DFT results

HSE06 on r2SCAN geometries run on amorphous In-Ga-Zn oxide (In:Ga:Zn = 1:4:1), O atom (bonded to 3 Ga; 2.73 Å from the defect) at an O vacancy (charge +2; the missing O was bonded to 1 In and 3 Ga; nearest metals Ga at 2.1 Å, Ga at 2.2 Å, Ga at 2.3 Å, In at 2.5 Å and Ga at 3.1 Å) (remark: such values missed their lab check; a learned potential made the glass; includes a lasting rearrangement of the glass) finished: C_Q(¹⁷O) = 6.94 MHz